DFT results

HLE16 gives ordered Hg0.5Zn0.5SiP2 (I-4, tetragonal) an effective mass of electrons of 0.32 mₑ.